Simulation summary

rev-vdW-DF2 gives CH3NC(CH3)O adsorbed on the Ru(10-15) surface a d_min(N–Ru), adsorbate N to surface Ru of 2.05 Å, a d_min(O–Ru), adsorbate O to surface Ru of 2.02 Å, a largest C-N bond length inside the adsorbate of 1.46 Å, an intra-adsorbate C–C bond length of 1.50 Å and a length of the C–O bond in the adsorbed state of 1.29 Å.